Simulation summary

## monoclinic Pb$_{3}$Sn$_{3}$S$_{2}$Se$_{4}$ (C2)
PET-OMat-S (machine-learned potential) results
remark: without LO-TO splitting
highest-frequency Γ mode without LO–TO splitting: 185 cm-1